With DFT-r2SCAN, we obtain for CaMg6Al (No. 38) a 3p orbital population per Al atom (occupied states) of 3.5 and a centroid of the occupied Al 3p PDOS (EF = 0) of -2.19 eV.
Calculations on Sc4Co3Ni (No. 123) with DFT-r2SCAN yield a 3d orbital population per Sc atom (occupied states) of 2.0, a centroid of the occupied Sc 3d PDOS (EF = 0) of -1.83 eV, a 3d orbital population per Co atom (occupied states) of 7.9, a centroid of the occupied Co 3d PDOS (EF = 0) of -1.78 eV, a 3d orbital population per Ni atom (occupied states) of 8.8 and a centroid of the occupied Ni 3d PDOS (EF = 0) of -2.25 eV.
With DFT-r2SCAN, we obtain for La2ZnRuO6 (R-3) a 4d orbital population per Ru atom (occupied states) of 5.9, a DOS-weighted average of E − E_VBM over occupied Ru 4d states of -3.87 eV, a 2p orbital population per O atom (occupied states) of 4.9 and a DOS-weighted average of E − E_VBM over occupied O 2p states of -3.99 eV.
Calculations on Ca2ZrTiGe2O10 (No. 2) with DFT-r2SCAN yield a 4p orbital population per Ge atom (occupied states) of 1.0, a DOS-weighted average of E − E_VBM over occupied Ge 4p states of -3.90 eV, a 2p orbital population per O atom (occupied states) of 5.0 and a DOS-weighted average of E − E_VBM over occupied O 2p states of -2.02 eV.
With r2SCAN+U+rVV10, we obtain for Rb2KCu2Cl7 (I4/mmm) a 4p orbital population per Rb atom (occupied states) of 6.0, a centroid of the occupied Rb 4p PDOS (EF = 0) of -9.49 eV, a 3p orbital population per K atom (occupied states) of 6.0, a centroid of the occupied K 3p PDOS (EF = 0) of -12.10 eV, a 3d orbital population per Cu atom (occupied states) of 9.4 and a centroid of the occupied Cu 3d PDOS (EF = 0) of -3.52 eV.
Calculations on RbSm3F10 (No. 225) with DFT-r2SCAN yield a 4p orbital population per Rb atom (occupied states) of 6.0, a DOS-weighted average of E − E_VBM over occupied Rb 4p states of -6.40 eV, a 5d orbital population per Sm atom (occupied states) of 1.0, a DOS-weighted average of E − E_VBM over occupied Sm 5d states of -2.03 eV, a 2p orbital population per F atom (occupied states) of 5.6 and a DOS-weighted average of E − E_VBM over occupied F 2p states of -1.20 eV.
Calculations on La5Cu2 (No. 15) with DFT-r2SCAN yield a 5d orbital population per La atom (occupied states) of 2.3, a centroid of the occupied La 5d PDOS (EF = 0) of -1.22 eV, a 4f orbital population per La atom (occupied states) of 0.1, a centroid of the occupied La 4f PDOS (EF = 0) of -1.07 eV, a 3d orbital population per Cu atom (occupied states) of 9.6 and a centroid of the occupied Cu 3d PDOS (EF = 0) of -3.36 eV.
Calculations on C3H9AsN6O4 (No. 2) with r2SCAN+rVV10 yield a 2p orbital population per C atom (occupied states) of 1.9, a DOS-weighted average of E − E_VBM over occupied C 2p states of -6.39 eV, a 1s orbital population per H atom (occupied states) of 0.5, a DOS-weighted average of E − E_VBM over occupied H 1s states of -7.32 eV, a 4s orbital population per As atom (occupied states) of 0.6 and a DOS-weighted average of E − E_VBM over occupied As 4s states of -9.20 eV.
Calculations on La2Pd3GaSi4 (No. 115) with DFT-r2SCAN yield a 5d orbital population per La atom (occupied states) of 2.3, a centroid of the occupied La 5d PDOS (EF = 0) of -2.74 eV, a 4f orbital population per La atom (occupied states) of 0.2, a centroid of the occupied La 4f PDOS (EF = 0) of -2.00 eV, a 4d orbital population per Pd atom (occupied states) of 9.2 and a centroid of the occupied Pd 4d PDOS (EF = 0) of -4.11 eV.
Calculations on Ti2NbC3 (No. 62) with DFT-r2SCAN yield a 3d orbital population per Ti atom (occupied states) of 2.7, a 4d orbital population per Nb atom (occupied states) of 3.9, a 2p orbital population per C atom (occupied states) of 3.3 and a centroid of the occupied C 2p PDOS (EF = 0) of -3.77 eV.
Calculations on BaYb2CuO5 (No. 62) with r2SCAN+U yield a 3d orbital population per Cu atom (occupied states) of 9.2, a DOS-weighted average of E − E_VBM over occupied Cu 3d states of -3.77 eV, a 2p orbital population per O atom (occupied states) of 5.1 and a DOS-weighted average of E − E_VBM over occupied O 2p states of -2.32 eV.
Calculations on MgZr3NiIr2Al2 (No. 38) with DFT-r2SCAN yield a 3p orbital population per Al atom (occupied states) of 2.4 and a centroid of the occupied Al 3p PDOS (EF = 0) of -3.10 eV.